Within DFT-HSE06, Rb2CuAuC4 (P4/mmm) ((1+1) SL) is found to have a median optical transition energy of 6.380 eV.